DFT results

compound & symmetry & method & result \\
\hline
BaLa3Se4 & P63/mmc & r²SCAN+rVV10 & free-carrier plasma frequency 3.44 eV; Fermi velocity v_F (rms) 5.13 ×10⁵ m/s; product of electrical resistivity ρ and carrier mean free path λ 22.7 ×10⁻¹⁶ Ω m²; min. plasma freq. 2.60 eV; largest principal value of ω_p 3.79 eV; figure of merit ρλ along the optimal transport axis 19.1 ×10⁻¹⁶ Ω m² \\
Mg2Sb & C2/m & r2SCAN meta-GGA & free-carrier plasma frequency 5.24 eV; Fermi velocity v_F (rms) 8.99 ×10⁵ m/s; product of electrical resistivity ρ and carrier mean free path λ 17.0 ×10⁻¹⁶ Ω m²; min. plasma freq. 3.61 eV; largest principal value of ω_p 6.10 eV; figure of merit ρλ along the optimal transport axis 13.0 ×10⁻¹⁶ Ω m² \\
Hf4SiC2Sb & P-6m2 & r2SCAN meta-GGA & free-carrier plasma frequency 4.90 eV; Fermi velocity v_F (rms) 5.95 ×10⁵ m/s; product of electrical resistivity ρ and carrier mean free path λ 12.6 ×10⁻¹⁶ Ω m²; min. plasma freq. 3.55 eV; largest principal value of ω_p 5.45 eV; figure of merit ρλ along the optimal transport axis 10.6 ×10⁻¹⁶ Ω m² \\
Y3MgN & Pm-3m & r2SCAN meta-GGA & free-carrier plasma frequency 1.82 eV; Fermi velocity v_F (rms) 2.03 ×10⁵ m/s; product of electrical resistivity ρ and carrier mean free path λ 34.8 ×10⁻¹⁶ Ω m² \\
Y2PdAu3Al4 & P-4m2 & r2SCAN meta-GGA & free-carrier plasma frequency 5.06 eV; Fermi velocity v_F (rms) 6.51 ×10⁵ m/s; product of electrical resistivity ρ and carrier mean free path λ 12.9 ×10⁻¹⁶ Ω m²; min. plasma freq. 3.73 eV; largest principal value of ω_p 5.61 eV; figure of merit ρλ along the optimal transport axis 10.5 ×10⁻¹⁶ Ω m² \\
CaPtZn & Cmcm & r2SCAN meta-GGA & free-carrier plasma frequency 4.76 eV; Fermi velocity v_F (rms) 6.82 ×10⁵ m/s; product of electrical resistivity ρ and carrier mean free path λ 16.6 ×10⁻¹⁶ Ω m²; min. plasma freq. 3.14 eV; largest principal value of ω_p 6.22 eV; figure of merit ρλ along the optimal transport axis 11.3 ×10⁻¹⁶ Ω m² \\
HfV2 & I4122 & r2SCAN meta-GGA & free-carrier plasma frequency 1.57 eV; Fermi velocity v_F (rms) 1.15 ×10⁵ m/s; product of electrical resistivity ρ and carrier mean free path λ 26.0 ×10⁻¹⁶ Ω m²; min. plasma freq. 1.14 eV; largest principal value of ω_p 2.20 eV; figure of merit ρλ along the optimal transport axis 14.1 ×10⁻¹⁶ Ω m² \\
CaAg3Sb2 & Immm & r2SCAN meta-GGA & free-carrier plasma frequency 1.55 eV; Fermi velocity v_F (rms) 3.75 ×10⁵ m/s; product of electrical resistivity ρ and carrier mean free path λ 93.9 ×10⁻¹⁶ Ω m²; min. plasma freq. 0.93 eV; largest principal value of ω_p 2.30 eV; figure of merit ρλ along the optimal transport axis 52.5 ×10⁻¹⁶ Ω m² \\
LiSr2Ge3 & Fmmm & r2SCAN meta-GGA & free-carrier plasma frequency 1.32 eV; Fermi velocity v_F (rms) 3.05 ×10⁵ m/s; product of electrical resistivity ρ and carrier mean free path λ 92.5 ×10⁻¹⁶ Ω m²; min. plasma freq. 1.12 eV; largest principal value of ω_p 1.63 eV; figure of merit ρλ along the optimal transport axis 61.1 ×10⁻¹⁶ Ω m² \\
MnCu4Sn & F-43m & r2SCAN meta-GGA & free-carrier plasma frequency 3.75 eV; Fermi velocity v_F (rms) 7.01 ×10⁵ m/s; product of electrical resistivity ρ and carrier mean free path λ 25.7 ×10⁻¹⁶ Ω m² \\
Rb5Pb3Br12 & P-62m & r²SCAN+rVV10 & free-carrier plasma frequency 0.59 eV; Fermi velocity v_F (rms) 1.16 ×10⁵ m/s; product of electrical resistivity ρ and carrier mean free path λ 176 ×10⁻¹⁶ Ω m²; min. plasma freq. 0.43 eV; largest principal value of ω_p 0.82 eV; figure of merit ρλ along the optimal transport axis 99.0 ×10⁻¹⁶ Ω m² \\
CaRuRhAs2 & I-4m2 & r2SCAN meta-GGA & free-carrier plasma frequency 4.07 eV; Fermi velocity v_F (rms) 5.60 ×10⁵ m/s; product of electrical resistivity ρ and carrier mean free path λ 17.2 ×10⁻¹⁶ Ω m²; min. plasma freq. 3.94 eV; largest principal value of ω_p 4.33 eV; figure of merit ρλ along the optimal transport axis 15.5 ×10⁻¹⁶ Ω m² \\
Mg6PtZn & I4/mmm & r2SCAN meta-GGA & free-carrier plasma frequency 6.47 eV; Fermi velocity v_F (rms) 10.2 ×10⁵ m/s; product of electrical resistivity ρ and carrier mean free path λ 12.6 ×10⁻¹⁶ Ω m²; min. plasma freq. 5.45 eV; largest principal value of ω_p 6.93 eV; figure of merit ρλ along the optimal transport axis 11.4 ×10⁻¹⁶ Ω m² \\
La2Ni4GaGe3 & P-4m2 & r2SCAN meta-GGA & free-carrier plasma frequency 4.00 eV; Fermi velocity v_F (rms) 3.86 ×10⁵ m/s; product of electrical resistivity ρ and carrier mean free path λ 12.8 ×10⁻¹⁶ Ω m²; min. plasma freq. 2.94 eV; largest principal value of ω_p 4.44 eV; figure of merit ρλ along the optimal transport axis 10.2 ×10⁻¹⁶ Ω m² \\
Ba2Pt4CuGe3 & P-4m2 & r2SCAN meta-GGA & free-carrier plasma frequency 4.29 eV; Fermi velocity v_F (rms) 5.34 ×10⁵ m/s; product of electrical resistivity ρ and carrier mean free path λ 14.7 ×10⁻¹⁶ Ω m²; min. plasma freq. 3.02 eV; largest principal value of ω_p 4.80 eV; figure of merit ρλ along the optimal transport axis 11.7 ×10⁻¹⁶ Ω m² \\
V6MnGa & Pm-3 & r2SCAN meta-GGA & free-carrier plasma frequency 2.74 eV; Fermi velocity v_F (rms) 2.71 ×10⁵ m/s; product of electrical resistivity ρ and carrier mean free path λ 19.1 ×10⁻¹⁶ Ω m²; degree of transport spin polarisation -35 % \\
Y3RhIn3Ge2 & P-62m & r2SCAN meta-GGA & free-carrier plasma frequency 2.76 eV; Fermi velocity v_F (rms) 5.11 ×10⁵ m/s; product of electrical resistivity ρ and carrier mean free path λ 34.0 ×10⁻¹⁶ Ω m²; min. plasma freq. 2.64 eV; largest principal value of ω_p 2.98 eV; figure of merit ρλ along the optimal transport axis 26.2 ×10⁻¹⁶ Ω m² \\
ZnF3 & R-3c & r2SCAN meta-GGA & free-carrier plasma frequency 1.61 eV; Fermi velocity v_F (rms) 2.16 ×10⁵ m/s; product of electrical resistivity ρ and carrier mean free path λ 43.7 ×10⁻¹⁶ Ω m²; min. plasma freq. 1.54 eV; largest principal value of ω_p 1.74 eV; figure of merit ρλ along the optimal transport axis 38.1 ×10⁻¹⁶ Ω m² \\
ZrTi2Pd9 & P4/mmm & r2SCAN meta-GGA & free-carrier plasma frequency 2.15 eV; Fermi velocity v_F (rms) 2.97 ×10⁵ m/s; product of electrical resistivity ρ and carrier mean free path λ 39.6 ×10⁻¹⁶ Ω m²; min. plasma freq. 1.68 eV; largest principal value of ω_p 2.35 eV; figure of merit ρλ along the optimal transport axis 35.4 ×10⁻¹⁶ Ω m² \\
ScRhCuAu & Pmmm & r2SCAN meta-GGA & free-carrier plasma frequency 3.28 eV; Fermi velocity v_F (rms) 7.17 ×10⁵ m/s; product of electrical resistivity ρ and carrier mean free path λ 34.2 ×10⁻¹⁶ Ω m²; min. plasma freq. 3.18 eV; largest principal value of ω_p 3.36 eV; figure of merit ρλ along the optimal transport axis 33.3 ×10⁻¹⁶ Ω m² \\
LuOsB4 & Pbam & r2SCAN meta-GGA & free-carrier plasma frequency 3.03 eV; Fermi velocity v_F (rms) 4.96 ×10⁵ m/s; product of electrical resistivity ρ and carrier mean free path λ 28.5 ×10⁻¹⁶ Ω m²; min. plasma freq. 2.76 eV; largest principal value of ω_p 3.19 eV; figure of merit ρλ along the optimal transport axis 25.3 ×10⁻¹⁶ Ω m² \\
La3Rh4Ge4 & I-43m & r2SCAN meta-GGA & free-carrier plasma frequency 1.92 eV; Fermi velocity v_F (rms) 1.95 ×10⁵ m/s; product of electrical resistivity ρ and carrier mean free path λ 28.6 ×10⁻¹⁶ Ω m²; degree of transport spin polarisation 72 % \\
ZrFe2CP & Cmcm & r2SCAN meta-GGA & free-carrier plasma frequency 1.89 eV; Fermi velocity v_F (rms) 1.83 ×10⁵ m/s; product of electrical resistivity ρ and carrier mean free path λ 28.0 ×10⁻¹⁶ Ω m²; min. plasma freq. 1.85 eV; largest principal value of ω_p 1.95 eV; figure of merit ρλ along the optimal transport axis 25.9 ×10⁻¹⁶ Ω m² \\
YTa2Ga4 & I4/mmm & r2SCAN meta-GGA & free-carrier plasma frequency 3.65 eV; Fermi velocity v_F (rms) 5.07 ×10⁵ m/s; product of electrical resistivity ρ and carrier mean free path λ 19.7 ×10⁻¹⁶ Ω m²; min. plasma freq. 3.37 eV; largest principal value of ω_p 4.14 eV; figure of merit ρλ along the optimal transport axis 16.5 ×10⁻¹⁶ Ω m² \\
Ba2ZnIn7 & P-4m2 & r2SCAN meta-GGA & free-carrier plasma frequency 3.79 eV; Fermi velocity v_F (rms) 7.14 ×10⁵ m/s; product of electrical resistivity ρ and carrier mean free path λ 26.8 ×10⁻¹⁶ Ω m²; min. plasma freq. 2.55 eV; largest principal value of ω_p 4.28 eV; figure of merit ρλ along the optimal transport axis 22.2 ×10⁻¹⁶ Ω m² \\
BaAuGa3 & Cmcm & r2SCAN meta-GGA & free-carrier plasma frequency 4.95 eV; Fermi velocity v_F (rms) 7.99 ×10⁵ m/s; product of electrical resistivity ρ and carrier mean free path λ 16.9 ×10⁻¹⁶ Ω m²; min. plasma freq. 4.34 eV; largest principal value of ω_p 5.53 eV; figure of merit ρλ along the optimal transport axis 13.8 ×10⁻¹⁶ Ω m² \\
Ti5B2P & I4/mcm & r2SCAN meta-GGA & free-carrier plasma frequency 1.79 eV; Fermi velocity v_F (rms) 1.60 ×10⁵ m/s; product of electrical resistivity ρ and carrier mean free path λ 26.7 ×10⁻¹⁶ Ω m²; min. plasma freq. 1.50 eV; largest principal value of ω_p 1.91 eV; figure of merit ρλ along the optimal transport axis 24.6 ×10⁻¹⁶ Ω m² \\
SrCoSn2 & Cmcm & r2SCAN meta-GGA & free-carrier plasma frequency 2.98 eV; Fermi velocity v_F (rms) 4.32 ×10⁵ m/s; product of electrical resistivity ρ and carrier mean free path λ 25.9 ×10⁻¹⁶ Ω m²; min. plasma freq. 1.66 eV; largest principal value of ω_p 3.89 eV; figure of merit ρλ along the optimal transport axis 15.2 ×10⁻¹⁶ Ω m² \\
UCu2Si2 & I4/mmm & r2SCAN meta-GGA & free-carrier plasma frequency 2.68 eV; Fermi velocity v_F (rms) 3.12 ×10⁵ m/s; product of electrical resistivity ρ and carrier mean free path λ 24.3 ×10⁻¹⁶ Ω m²; min. plasma freq. 2.03 eV; largest principal value of ω_p 2.95 eV; figure of merit ρλ along the optimal transport axis 20.2 ×10⁻¹⁶ Ω m² \\
Ta3MoCo2 & Fmm2 & r2SCAN meta-GGA & free-carrier plasma frequency 3.20 eV; Fermi velocity v_F (rms) 2.71 ×10⁵ m/s; product of electrical resistivity ρ and carrier mean free path λ 14.0 ×10⁻¹⁶ Ω m²; min. plasma freq. 3.04 eV; largest principal value of ω_p 3.36 eV; figure of merit ρλ along the optimal transport axis 12.8 ×10⁻¹⁶ Ω m² \\
CaLaIrPd & F-43m & r2SCAN meta-GGA & free-carrier plasma frequency 2.04 eV; Fermi velocity v_F (rms) 4.08 ×10⁵ m/s; product of electrical resistivity ρ and carrier mean free path λ 51.4 ×10⁻¹⁶ Ω m² \\
Ce3Y5N8 & R-3m & r2SCAN meta-GGA & free-carrier plasma frequency 2.73 eV; Fermi velocity v_F (rms) 3.59 ×10⁵ m/s; product of electrical resistivity ρ and carrier mean free path λ 32.3 ×10⁻¹⁶ Ω m²; degree of transport spin polarisation -41 % \\